Simulation summary

Formula	Space group	Case	Functional	Remark	Result
vanadium(IV) oxide(R)	-	-	PW91	-	density of states within about 0.2 eV of the Fermi level 0.459 states/eV per atom; spin polarisation near the Fermi level 97.61 %; largest spin moment on one atom 1.022 μB
α-titanous chloride	-	nanosheet, 2L	DFT-PBE	-	density of states within about 0.2 eV of the Fermi level 0.677 states/eV per atom; spin polarisation near the Fermi level 100 %; largest spin moment on one atom 0.923 μB
Cu2Sb-type manganese aluminum germanide(0 0 1) surface	P4/nmm, tetragonal	17.5 Å thick film	DFT-PBE	-	density of states within about 0.2 eV of the Fermi level 0.473 states/eV per atom; spin polarisation near the Fermi level -15.28 %; largest spin moment on one atom 2.062 μB
FeMn(1 1 0) surface	P4/mmm, tetragonal	6.9 Å thick film	DFT-PBEsol	doubtful	density of states within about 0.2 eV of the Fermi level 1.729 states/eV per atom
NiPtTe2(10-10) surface	P-3m1, trigonal	10.8 Å thick film	optB88-vdW	-	density of states within about 0.2 eV of the Fermi level 0.642 states/eV per atom
epsilon-FeSi-type nickel monosilicide(0 0 1) surface	-	9.0 Å thick film	optB86b-vdW	-	density of states within about 0.2 eV of the Fermi level 0.340 states/eV per atom
NiYC2(0 1 0) surface	Amm2, orthorhombic	9.0 Å thick film	DFT-PBEsol	-	density of states within about 0.2 eV of the Fermi level 0.408 states/eV per atom
Cu3Co2	Immm, orthorhombic	-	DFT-PBE	-	density of states within about 0.2 eV of the Fermi level 1.018 states/eV per atom; spin polarisation near the Fermi level -68.16 %; largest spin moment on one atom 1.636 μB
Mo2W3	Fmmm, orthorhombic	-	vdW-DF2	-	density of states within about 0.2 eV of the Fermi level 0.554 states/eV per atom
Zr2PdZn	-	(110) film, about 10 Å thick, with Au for the outermost Pd	DFT-PBEsol	-	density of states within about 0.2 eV of the Fermi level 1.082 states/eV per atom
calcium subnitride(11-20) surface	R-3m, rhombohedral	3.6 Å thick film	WC	-	density of states within about 0.2 eV of the Fermi level 0.379 states/eV per atom
CuSnO2	P4/nmm, tetragonal	-	revPBE+D3(BJ)	-	density of states within about 0.2 eV of the Fermi level 0.314 states/eV per atom
HfCo2Si2(1 0 0) surface	I4/mmm, tetragonal	3.7 Å thick film	DFT-PBE	-	density of states within about 0.2 eV of the Fermi level 0.833 states/eV per atom
nickel diarsenide	Fm-3m, cubic	-	RPBE	-	density of states within about 0.2 eV of the Fermi level 0.319 states/eV per atom
TiWRu2	P4/mmm	(110) surface, 12.5 Å film	DFT-PBEsol	-	density of states within about 0.2 eV of the Fermi level 0.842 states/eV per atom
MnMgGe	-	(001)-cut slab, about 13 Å thick, with cadmium in place of the outermost magnesium	DFT-PBEsol	doubtful	density of states within about 0.2 eV of the Fermi level 0.532 states/eV per atom; spin polarisation near the Fermi level -33.37 %
Co2ThAs2	-	(100)-cut slab, thickness ≈ 8 Å, indices referred to the ordered cell, Ru substituted for the outermost Co	DFT (r2SCAN)	-	density of states within about 0.2 eV of the Fermi level 0.543 states/eV per atom; spin polarisation near the Fermi level 20.60 %; largest spin moment on one atom 0.824 μB
InNi2Sb(1 0 0) surface	Pmn21, orthorhombic	7.6 Å thick film	DFT-PBEsol	-	density of states within about 0.2 eV of the Fermi level 0.545 states/eV per atom
tricobalt tetraselenide	-	(001)-cut slab, about 11 Å thick, with sulfur in place of the outermost selenium	DFT-PBEsol	-	density of states within about 0.2 eV of the Fermi level 0.925 states/eV per atom
α-cobalt metal(0001) surface	-	18.1 Å thick film	DFT-PBEsol	-	density of states within about 0.2 eV of the Fermi level 0.876 states/eV per atom; spin polarisation near the Fermi level -65.14 %; largest spin moment on one atom 1.827 μB
TiSi2-type titanium digermanide	-	-	WC	-	density of states within about 0.2 eV of the Fermi level 0.366 states/eV per atom
palladium(1 1 0) surface	-	8.2 Å thick film	DFT-PBEsol	doubtful: the average over energy may be far from the value at the Fermi level itself, and can even change the other way	density of states within about 0.2 eV of the Fermi level 2.328 states/eV per atom
Nb2CN(11-20) surface	P3m1, trigonal	9.8 Å thick film	DFT-PBEsol	-	density of states within about 0.2 eV of the Fermi level 0.563 states/eV per atom
L11 CuNi(10-10) surface	-	5.8 Å thick film	optB86b-vdW	-	density of states within about 0.2 eV of the Fermi level 1.115 states/eV per atom; spin polarisation near the Fermi level -58.41 %; largest spin moment on one atom 0.582 μB